Computed values

IrK2Br6 (001) in C2/m, d_slab = 17.8 Å
functional: r2SCAN+rVV10
average DOS within approximately ±0.2 eV of the Fermi level: 0.527 states/eV per atom
electron spin polarization in an energy window around EF: -88.06 %
maximum atom-resolved spin moment: 0.570 μB

BeCdSSe in P3m1, neutral S vacancy, 36-atom cell
functional: r2SCAN50
calculated largest energy gap near the Fermi level: 4.305 eV
calculated energy separation between the highest filled and lowest empty states: 4.305 eV

Ca3Ir2Si4 in C2/m, neutral Ir interstitial, 27-atom cell, from the pure elements
functional: PET-MAD-S 1.6 (machine-learned potential)
formation enthalpy: 1.39 eV

Cu5Ag2Ni in R3m
functional: SevenNet-l3i5 (machine-learned potential)
formation energy from the elements: 0.13 eV per atom